Simulation summary

Formula & Space group & Method & Remark & Result \\
\hline
CdHgSSe & R3m & Stillinger-Weber (force field) & - & shear modulus (Hill average) 27.94 GPa; Young's modulus (Hill average) 72.38 GPa; elastic constant C11 99.14 GPa; elastic constant C12 39.69 GPa; elastic constant C13 37.31 GPa; elastic constant C33 103.3 GPa \\
Ag$_{3}$Cu$_{2}$Sn & Cmmm & PET-OMAD-S (machine-learned potential) & doubtful: it relaxed to a cell whose proportions differ from the given one's by over 8% & shear modulus (Hill average) 28.33 GPa; Young's modulus (Hill average) 78.29 GPa; Poisson's ratio (Hill average) 0.382; longitudinal speed of sound in a polycrystal 3.857 km/s; transverse speed of sound in a polycrystal 1.687 km/s; elastic Debye temperature 225.9 K \\
ErHS & P-6m2 & SevenNet-l3i5 (machine-learned potential) & - & shear modulus (Hill average) 56.26 GPa; Young's modulus (Hill average) 139.9 GPa; elastic constant C11 186.5 GPa; elastic constant C12 84.26 GPa; elastic constant C13 27.72 GPa; elastic constant C33 175.4 GPa \\
Ta4W5 & I4/mmm & EAM (force field) & - & shear modulus (Hill average) 108.3 GPa; Young's modulus (Hill average) 284.1 GPa; elastic constant C11 370.8 GPa; elastic constant C12 197.4 GPa; elastic constant C13 189.4 GPa; elastic constant C33 369.1 GPa \\
Co$_{3}$Ga$_{2}$Ge$_{2}$ & R-3m & PET-OMat-S (machine-learned potential) & - & shear modulus (Hill average) 68.16 GPa; Young's modulus (Hill average) 177.9 GPa; elastic constant C11 251.4 GPa; elastic constant C12 120.0 GPa; elastic constant C13 96.70 GPa; elastic constant C33 238.9 GPa \\
CaLaBiZrO6 & R3 & SevenNet-0 (machine-learned potential) & - & shear modulus (Hill average) 39.87 GPa; Young's modulus (Hill average) 102.8 GPa; elastic constant C11 174.8 GPa; elastic constant C12 88.94 GPa; elastic constant C13 46.43 GPa; elastic constant C33 86.49 GPa \\
As$_{2}$Ba$_{4}$O & I4mm & MACE-MPA-0 (machine-learned potential) & - & shear modulus (Hill average) 17.59 GPa; Young's modulus (Hill average) 45.03 GPa; elastic constant C11 64.82 GPa; elastic constant C12 20.60 GPa; elastic constant C13 19.39 GPa; elastic constant C33 59.55 GPa \\
CuTe$_{8}$Ti$_{4}$ & F-43m & PET-OMat-S (machine-learned potential) & - & shear modulus (Hill average) 18.94 GPa; Young's modulus (Hill average) 48.98 GPa; elastic constant C11 65.10 GPa; elastic constant C12 26.58 GPa; elastic constant C44 18.73 GPa; Poisson's ratio (Hill average) 0.293 \\